| Compound | Symmetry | Theory | E_form [eV atom⁻¹] |
|---|---|---|---|
| monoclinic CuKMgSe₂ | P2/c | r2SCAN+SOC | -1.1 |